Calculated properties

MnS2 in P-3m1 by r2SCAN+rVV10 → unit-cell edge length a 3.359 Å, lattice parameter c 5.607 Å, density ρ 3.608 g/cm^3, mean nearest-neighbour distance 2.338 Å, S–neighbour distance averaged over the 3 closest atoms 2.338 Å; vs observed: MnS2 (hauerite, Pa-3): density = 3.5 g/cm³ (specific gravity of mineral)
cubic CaNbO3 by vdW-DF-cx → N(E) within ~0.4 eV of EF 0.238 states/eV per atom